Calculated properties

| Compound | System | Method | Remark | Oxygen 1s core-level binding energy minus its mean value in the film without defects [eV] |
|---|---|---|---|---|
| amorphous InGaZnO4 quenched at 270 K/ps | O atom (neighbours Ga at 1.86 Å (which has 4 O), Zn at 2.05 Å (5 O), Ga at 2.06 Å (3 O), In at 2.36 Å (5 O); 2.63 Å from the defect) at an O vacancy (charge 0; the missing O was bonded to 2 In, 1 Ga and 1 Zn; nearest metals Ga at 1.5 Å, Zn at 2.2 Å, In at 2.3 Å, In at 2.8 Å and Ga at 3.3 Å) | HSE06 ΔSCF on r2SCAN geometries | not checked against measurements; a learned potential made the glass | -0.03 |